Simulation summary

According to hybrid DFT (HSE06), Co replacing Ir in Ir2RuNb in P4/mmm (on 1 of 16 sublattice sites) has an electronic density of states near the Fermi level (within about 0.4 eV) of 0.482 states/eV per atom.